Calculated properties

B3LYP run on Hf2GeS4Se2 in Cm, -1.5% strain along the [010] axis, no transverse cell relaxation finished: calculated Eg (direct) = 1.598 eV